The (311) surface of Pt3Al [Pm-3m] (3.5 Å film) was studied in r2SCAN (remark: doubtful), where its density of states within about 0.2 eV of the Fermi energy equals 0.898 states/eV per atom. Within r²SCAN+SOC, the (001) Ta2Rh2In surface [I4/mmm] (8.4-Å-thick slab) is found to have a density of states within about 0.2 eV of the Fermi energy of 1.072 states/eV per atom.